Simulation summary

The (001) surface of AgCuSn (I4/mmm) (19.2 Å film) was studied in PBEsol (remark: doubtful: it includes the strain energy of another functional's geometry), where its γ_surf equals 0.74 J m-2.
Within PET-MAD-S 1.6 (machine-learned potential), the (11-20) surface of wurtzite ZnSe (P63mc) (8.0 Å film) is found to have a γ_surf of 0.39 J m-2. In the lab, ZnSe (F-43m) shows a surface energy of 0.6 J/m² ((110) face, fracture energy, fracture experiments).
Within WC, a (110) slab of Ti₄CN₃ (#123) (4.2 Å thick film) (remark: doubtful: it includes the strain energy of another functional's geometry) is found to have a γ_surf of 1.77 J m-2.
Within WC, a (100) slab of Y-Ni-Al compound Y₂Ni₂Al (#71) (8.3 Å thick film) (remark: doubtful: it includes the strain energy of another functional's geometry) is found to have a γ_surf of 1.53 J m-2.
A (100) slab of ordered Mg₀.₅Cd₀.₅Se (#31) (8.5 Å thick film) was studied in PBE (remark: doubtful: it includes the strain energy of another functional's geometry), where its γ_surf equals 0.35 J m-2.
A (110) slab of L10 iron platinum (#123) (5.7 Å thick film) was studied in PBE (remark: doubtful: it includes the strain energy of another functional's geometry), where its γ_surf equals 2.28 J m-2.
Within PET-OMat-S (machine-learned potential), a (11-20) slab of Si₂CGe (#156) (3.5 Å thick film) is found to have a γ_surf of 0.64 J m-2.
A (100) slab of strontium hafnium titanium oxide (Sr₂HfTiO₆) (#87) (8.4 Å thick film) was studied in PET-OMAD-S+D3(BJ) (machine-learned potential), where its γ_surf equals 1.63 J m-2.